First-principles data

Crystal & Space group & Functional & Other spins edge below the valence band top [eV] & Other spins edge above the conduction band bottom [eV] \\
\hline
Mg30CoMnO32 & P4/mmm & r²SCAN+U & 1.10 & 1.08 \\
roemerite (Fe3(SO4)4·14H2O) & - & r²SCAN+U+rVV10 & 1.71 & 3.39 \\
C12H8CuN10 & P2_1/c & r²SCAN+rVV10 & 0.23 & 1.06 \\
Ba4ZnPu3O12 & P-1 & r²SCAN+U & 0.44 & 0.02 \\
K3Np2PuSe6 & C2/m & r²SCAN+rVV10 & 1.59 & 0.85 \\
CrTi3V2(PO4)6 & R3 & r²SCAN+U & 0.25 & 0.09 \\
C12H8Cl2N4Ni & Fdd2 & r²SCAN+rVV10 & 0.35 & 0.01 \\
RbNpS2 & R-3m & r²SCAN+rVV10 & 2.32 & 0.47 \\
SrAgCu2F8 & I-4 & r²SCAN+U & 0.09 & 1.88 \\
NiNF & P-3m1 & r²SCAN+rVV10 & 0.10 & 1.85 \\
Na2Co5Mo4O16Cl4 & P-1 & r²SCAN+U & 0.28 & 0.10 \\
TiTaO4 & Pc & r²SCAN+U & 2.75 & 0.35 \\
Mn(SeO3)2 & P21/c & r²SCAN+U & 0.24 & 0.89 \\
CsCdPuCl6 & Imma & r²SCAN+U & 1.45 & 1.06 \\
PuBrCl2 & Cc & r²SCAN+U & 1.36 & 1.70 \\
NaEuP3O9 & P-1 & DFT-r2SCAN & 5.50 & 0.12 \\
LiCrV(PO4)2(OH)2 & P1 & r²SCAN+U & 1.00 & 0.84 \\
Cs2CeScSe4 & P-3m1 & r²SCAN+rVV10 & 1.52 & 0.04 \\
Ba2GdPaO6 & Fm-3m & DFT-r2SCAN & 0.39 & 0.00 \\
Mn5Fe4O12 & P-1 & r²SCAN+U & 0.85 & 1.91 \\